Simulation summary

Ga3InTeSe3 in P1, Ge atom occupying a Ga lattice site (Ge_Ga) (site 5 of 6), 1/12 substitution by LDA (remark: doubtful) → net spin magnetisation per cell 0.000 μ_B, maximum atom-resolved spin moment 0.000 μ_B
β-Si3N4 in P63/m, Ga substituting for Si, 16.7% Ga by HSE06 (remark: doubtful) → net spin magnetisation per cell 0.399 μ_B, maximum atom-resolved spin moment 0.201 μ_B
eitelite MgNa2C2O6, Pb atom occupying a Na lattice site (Pb_Na), 1/8 substitution by PBE → net spin magnetisation per cell 1 μ_B, maximum atom-resolved spin moment 0.133 μ_B
In6Ga2Se5S3 in Pm, Br substituting for Se (site 1 of 5), 10% Br by revPBE+D3(BJ) (remark: doubtful: the moment doesn't fit the electron count, so bands are partly filled on this k-mesh) → net spin magnetisation per cell 0.556 μ_B, maximum atom-resolved spin moment 0.154 μ_B
SnGe2N4 in P21/m, neutral Ge vacancy (site 1 of 2), 28-atom cell by PBEsol → net spin magnetisation per cell 4 μ_B, maximum atom-resolved spin moment 0.589 μ_B
GaInP2 in P3m1, Fe atom occupying a Ga lattice site (Fe_Ga) (site 1 of 3), 1/9 substitution by PBE (remark: doubtful: the moment doesn't fit the electron count, so bands are partly filled on this k-mesh) → net spin magnetisation per cell 4.282 μ_B, maximum atom-resolved spin moment 3.207 μ_B
LiCl in R-3m, Cd substituting for Li, under +1% of biaxial strain in the (111) plane, 1 in 16 by WC (remark: doubtful: a missing or small moment may come from starting with too little spin, or none) → net spin magnetisation per cell 0.000 μ_B, maximum atom-resolved spin moment 0.000 μ_B
In2Al3Sb5 in Cm, neutral In vacancy (site 1 of 2), 30-atom cell by PBE+D3(BJ) (remark: doubtful: the moment doesn't fit the electron count, so bands are partly filled on this k-mesh) → net spin magnetisation per cell 0.760 μ_B, maximum atom-resolved spin moment 0.269 μ_B
Y2ZnSe4 in Fd-3m, Zr substituting for Y, 12.5% Zr by PBEsol (remark: doubtful) → net spin magnetisation per cell 0.208 μ_B, maximum atom-resolved spin moment 0.048 μ_B
WMoSSe3 in P3m1, Sb substituting for Mo, 1 in 4 by HSE06 (remark: doubtful) → net spin magnetisation per cell 0.500 μ_B, maximum atom-resolved spin moment 0.127 μ_B
MoW3Se8 in Pmm2, Cl atom occupying a Se lattice site (Cl_Se) (site 3 of 4), 1/16 substitution by r²SCAN (remark: doubtful) → net spin magnetisation per cell 0.250 μ_B, maximum atom-resolved spin moment 0.067 μ_B
In2S3 in Cc, Mg atom occupying an In lattice site (Mg_In) (4-fold site), x_Mg = 25% by r²SCAN → net spin magnetisation per cell 1 μ_B, maximum atom-resolved spin moment 0.370 μ_B
wurtzite AlN in P63mc, neutral Al vacancy, 36-atom cell by PBEsol → net spin magnetisation per cell 3.001 μ_B, maximum atom-resolved spin moment 0.414 μ_B
BaSrTi2O6 in R3m, neutral Ti vacancy (site 1 of 2), 30-atom cell by r²SCAN → net spin magnetisation per cell 4 μ_B, maximum atom-resolved spin moment 0.803 μ_B
GeSi3O8 in C2, neutral Si vacancy (site 2 of 2), 24-atom cell by LDA → net spin magnetisation per cell 4 μ_B, maximum atom-resolved spin moment 0.724 μ_B
GaInSe2, Zn atom occupying an In lattice site (Zn_In) in a sheet, 1/8 substitution by PBEsol+D3 (remark: doubtful: the moment doesn't fit the electron count, so bands are partly filled on this k-mesh) → net spin magnetisation per cell 0.593 μ_B, maximum atom-resolved spin moment 0.103 μ_B